| formula | space group | case | method | result | experiment |
|---|---|---|---|---|---|
| Ta$_{2}$CO | P$\bar{6}$m2 | - | GGA-PBE | density 14.18 g cm⁻³; mean nearest-neighbour distance 2.251 Å; unit cell dimension a 2.983 Å; unit-cell parameter c 5.925 Å; average of the 6 shortest interatomic distances from the Ta site 2.272 Å | - |
| Sn2GePb7 | Imm2 | - | r2SCAN meta-GGA | density 7.584 g cm⁻³; mean nearest-neighbour distance 2.902 Å; unit cell dimension a 4.732 Å; unit cell dimension b 4.768 Å; unit-cell parameter c 34.16 Å; average of the 4 shortest interatomic distances from the Pb site 2.962 Å | - |
| InP | - | (001) biaxial strain, ε = -4.5% | GGA-PBE | density 4.807 g cm⁻³; mean nearest-neighbour distance 2.543 Å; d$_{min}$(P–first shell) 2.543 Å; longest P bond length in the first coordination shell 2.543 Å; ε$_{zz}$ (z normal to the (001) plane) 4.626 % | unstrained InP (F-43m): density = 4.79 g/cm³ (theoretical density) |
| MgSn$_{3}$Se$_{4}$ | Pmmm | at a pressure of 4.5 GPa | rev-vdW-DF2 | density 5.990 g cm⁻³; mean nearest-neighbour distance 2.791 Å; average of the 4 shortest interatomic distances from the Se site 2.862 Å | - |
| RuCuAl2 | Cmmm | - | DFT-LDA | density 5.924 g cm⁻³; mean nearest-neighbour distance 2.498 Å; unit cell dimension a 5.027 Å; unit cell dimension b 8.950 Å; unit-cell parameter c 8.171 Å; average of the 10 shortest interatomic distances from the Ru site 2.538 Å | - |
| GaNb$_{2}$AsS$_{4}$ | P$\bar{3}$m1 | - | GGA-PBE | density 4.809 g cm⁻³; mean nearest-neighbour distance 2.511 Å; unit cell dimension a 3.294 Å; unit-cell parameter c 16.86 Å; average of the 2 shortest interatomic distances from the Ga site 2.719 Å | - |
| PtCo$_{3}$V$_{2}$Si$_{2}$ | Pm | - | r2SCAN meta-GGA | density 9.031 g cm⁻³; mean nearest-neighbour distance 2.340 Å; unit cell dimension a 4.934 Å; unit cell dimension b 3.860 Å; unit-cell parameter c 5.121 Å; conventional unit-cell parameter β 92.43 degrees | - |
| S | P3$_{1}$21 | - | GGA-PBE | density 1.564 g cm⁻³; mean nearest-neighbour distance 2.071 Å; unit-cell parameter c 4.407 Å; average of the 2 shortest interatomic distances from the S site 2.071 Å | S (S8 molecular solid, Fddd): density = 2.07 g/cm³ (298 K) |
| InGaBi2 | P-4m2 | - | GGA-PBEsol | density 7.195 g cm⁻³; mean nearest-neighbour distance 2.797 Å; unit cell dimension a 4.611 Å; unit-cell parameter c 6.539 Å; average of the 4 shortest interatomic distances from the Bi site 2.828 Å | - |
| matlockite-type BiOCl | - | - | GGA-PBE | density 7.053 g cm⁻³; mean nearest-neighbour distance 2.590 Å; unit cell dimension a 3.912 Å; unit-cell parameter c 8.012 Å; average of the 4 shortest interatomic distances from the Bi site 2.338 Å | density = 7.72 g/cm³ (tetragonal, 298 K), a = 3.892, c = 7.376 Å (tetragonal, powder, XRD) |
| HgScF$_{4}$ | R$\bar{3}$m | - | r2SCAN meta-GGA | density 6.295 g cm⁻³; mean nearest-neighbour distance 2.184 Å; unit cell dimension a 3.693 Å; unit-cell parameter c 21.54 Å; average of the 8 shortest interatomic distances from the Hg site 2.762 Å | - |
| Ga$_{3}$PAs$_{2}$ | Imm2 | - | GGA-PBEsol | density 4.960 g cm⁻³; mean nearest-neighbour distance 2.388 Å | - |
| GaInO3 | R3m | - | GGA-PBEsol | density 6.359 g cm⁻³; mean nearest-neighbour distance 2.037 Å; unit cell dimension a 3.335 Å; unit-cell parameter c 18.91 Å; average of the 5 shortest interatomic distances from the In site 2.101 Å | - |
| CsTlTiH$_{6}$ | P3m1 | - | GGA-PBEsol | density 4.917 g cm⁻³; mean nearest-neighbour distance 1.968 Å; unit cell dimension a 5.405 Å; unit-cell parameter c 5.221 Å; average first-shell bond length around the H site 1.785 Å | - |
| PbGe$_{2}$Te$_{2}$Se | P1 | - | GGA-PBEsol | density 6.898 g cm⁻³; mean nearest-neighbour distance 2.749 Å; unit cell dimension a 7.296 Å; unit cell dimension b 7.302 Å; unit-cell parameter c 7.544 Å; average of the 6 shortest interatomic distances from the Pb site 3.125 Å | - |
| Ni$_{3}$TeO$_{6}$ | R3 | spins antiparallel between neighbouring (10$\bar{1}$0) planes | r2SCAN meta-GGA | density 6.417 g cm⁻³; mean nearest-neighbour distance 1.970 Å | - |